According to r2SCAN, GaAlN2 (P3m1) (-1% biaxial strain in the (0001) plane) has an atomic volume of 11 Å³ per atom.
At the LDA level, monoclinic InSe (C2/m) shows a calculated electronic band gap of 0.4 eV. When InSe (phase not stated) is measured, the band gap is 1.26 eV.
According to LDA, Fe2Ni (P-3m1) (remark: doubtful: it includes the strain energy of another functional's geometry) has a total-energy difference E − E_I4/mmm of 67.01 meV/atom.
According to LDA, rocksalt ClCs has a conduction-band effective mass of 2.08 m_0.
At the LDA level, the Co-Cu compound CoCu (P-6m2, No. 187) ([11-20] axis strained uniaxially by -1%) shows an atomic volume of 11 Å³ per atom.
According to optB86b-vdW, RuIrSi4 (R-3m) (remark: doubtful: it relaxed to a cell whose proportions differ from the given one's by over 8%) has an atomic volume of 15 Å³ per atom.
According to PBEsol, rock-salt HfC (Fm-3m) (-3% biaxial strain in the (001) plane) has an atomic volume of 12 Å³ per atom.
At the EAM (force field) level, the Ni-Cu compound Ni2Cu3 (C2/m, No. 12) (under biaxial strain of +2% in the (001) plane, other dimensions fixed) shows an energy relative to the unstrained structure of 9.477 meV/atom and an average in-plane stress (σxx + σyy)/2 (tensile > 0) of 6.173 GPa.